Computed values

TiAl (P-6m2), +3% biaxial strain in the (0001) plane
functional: GGA-PBE
density of states within about 0.2 eV of the Fermi level: 1.390 states/eV per atom
mean Fermi velocity: 2.784 10⁵ m/s
energy relative to the unstrained cell: 15.59 meV/atom
mean in-plane stress, positive in tension: 4.874 GPa

orthorhombic Ti-Ta-Cu compound TiTaCu₂ (Pmmm)
functional: GGA-PBEsol
density of states within about 0.2 eV of the Fermi level: 0.926 states/eV per atom
mean Fermi velocity: 4.012 10⁵ m/s
shear modulus (Hill average): 53.05 GPa
Young's modulus (Hill average): 143.8 GPa
Drude plasma energy (mean over directions): 6.139 eV
resistivity times mean free path, ρλ (mean over directions): 6.611 10⁻¹⁶ Ω m²

trigonal Au-Bi compound Au₃Bi₂ (P-3m1)
functional: GGA-PBEsol
density of states within about 0.2 eV of the Fermi level: 0.475 states/eV per atom

orthorhombic Au-Bi compound AuBi₄ (Ccce), on the lattice of AuSn4
functional: revPBE+D3(BJ)
remark: doubtful
density of states within about 0.2 eV of the Fermi level: 0.473 states/eV per atom

rhombohedral Rb₂WCl₃I₃ (R3m)
functional: GGA-PBEsol
density of states within about 0.2 eV of the Fermi level: 1.139 states/eV per atom

trigonal CoTiPSb (P3m1), at 2 GPa
functional: GGA-PBEsol
density of states within about 0.2 eV of the Fermi level: 0.836 states/eV per atom
mean Fermi velocity: 2.656 10⁵ m/s

RuO2 (P42/mnm), -2.4% biaxial strain in the (001) plane
functional: LDA
density of states within about 0.2 eV of the Fermi level: 0.520 states/eV per atom

β-TiPt, at 3 GPa
functional: GGA-PBEsol
density of states within about 0.2 eV of the Fermi level: 1.375 states/eV per atom
mean Fermi velocity: 4.032 10⁵ m/s